trigonal V5S6 in #163, at 300 K | r²SCAN | size of cubic forces relative to harmonic forces in per cent for classical thermal motion: 17 | percentage contribution of four-phonon processes to the scattering of heat-carrying phonons: 3
orthorhombic MnCa2As2 in #36 | r²SCAN | vibrational free energy F_vib at T = 50 K: 29 meV/atom | vibrational free energy F_vib at T = 100 K: 25 meV/atom | vibrational free energy F_vib at T = 200 K: 6 meV/atom | vibrational free energy F_vib at T = 298 K: -24 meV/atom | vibrational free energy F_vib at T = 600 K: -161 meV/atom | vibrational free energy F_vib at T = 1000 K: -401 meV/atom
rhombohedral Sn3MgCu2S8 in #166, conduction electrons | r²SCAN with spin–orbit coupling (remark: The undoped crystal's own electrons and holes change the coefficient by 10 μV/K or more up to 10¹⁹ per cm³ at 900 K, and the second set's often at heavier doping and lower temperature too. Those values hang on the gap, and on giving electrons and holes the same relaxation time. r2SCAN usually makes a gap too narrow. HSE06 gives these bands a gap of 1.40 eV) | thermopower at 300 K for a doping level of 1e+18 cm⁻³: -297 μV K⁻¹ | thermopower at 300 K for a doping level of 1e+19 cm⁻³: -180 μV K⁻¹ | thermopower at 300 K for a doping level of 1e+20 cm⁻³: -151 μV K⁻¹ | thermopower at 300 K for a doping level of 1e+21 cm⁻³: -37 μV K⁻¹
BaSnF4 in P4/nmm, holes | HSE06 with spin–orbit coupling | thermopower at 900 K for a doping level of 1e+18 cm⁻³: 818 μV K⁻¹ | thermopower at 900 K for a doping level of 1e+19 cm⁻³: 619 μV K⁻¹ | thermopower at 900 K for a doping level of 1e+20 cm⁻³: 421 μV K⁻¹ | thermopower at 900 K for a doping level of 1e+21 cm⁻³: 221 μV K⁻¹
rock-salt CaSe in Fm-3m, at 600 K | r²SCAN+rVV10 | frequency at 50% cumulative lattice thermal conductivity: 86 cm⁻¹ | frequency at 90% cumulative lattice thermal conductivity: 135 cm⁻¹
orthorhombic CdSmCsTe3 in #63 | r²SCAN+rVV10 (remark: without LO-TO splitting) | top zone-centre optical mode: 166 cm⁻¹
scheelite WSrO4, positive charge carriers (holes) | r²SCAN with spin–orbit coupling | thermopower at 900 K for a doping level of 1e+18 cm⁻³: 856 μV K⁻¹ | thermopower at 900 K for a doping level of 1e+19 cm⁻³: 658 μV K⁻¹ | thermopower at 900 K for a doping level of 1e+20 cm⁻³: 460 μV K⁻¹ | thermopower at 900 K for a doping level of 1e+21 cm⁻³: 264 μV K⁻¹
orthorhombic TaSr2N3 in #36, conduction electrons | r²SCAN with spin–orbit coupling | thermopower at 900 K for a doping level of 1e+18 cm⁻³: -595 μV K⁻¹ | thermopower at 900 K for a doping level of 1e+19 cm⁻³: -399 μV K⁻¹ | thermopower at 900 K for a doping level of 1e+20 cm⁻³: -222 μV K⁻¹ | thermopower at 900 K for a doping level of 1e+21 cm⁻³: -122 μV K⁻¹
trigonal Zn2KRbSb2 in #164, at 300 K | r²SCAN+rVV10 | κL: 2.7 W/(m K) | isotopically pure lattice thermal conductivity: 2.7 W/(m K) | lattice thermal conductivity including grain-boundary scattering (100 nm grains): 1.9 W/(m K) | lattice thermal diffusivity: 2.1 mm²/s | constant-volume volumetric heat capacity ρc_v: 1.27 MJ/(m³ K) | heat-capacity-weighted relative anharmonic linewidth (% of phonon frequency): 2.0
Mn(H2PO4)2·4H2O in P-1 | r²SCAN+U+rVV10 and HSE06 | ωLO,max: 3769 cm⁻¹
perovskite NiKF3 | r²SCAN+U (remark: without LO-TO splitting) | top zone-centre optical mode: 446 cm⁻¹; vs expt.: highest zone-centre phonon = 458 cm⁻¹ (cubic perovskite, highest of three infrared-active f1u modes, infrared absorption)
tolovkite (IrSbS) in P213 | r²SCAN | single-axis rms displacement u_rms (Ir, 0 K): 0.026 Å | single-axis rms displacement u_rms (Sb, 0 K): 0.030 Å | single-axis rms displacement u_rms (S, 0 K): 0.043 Å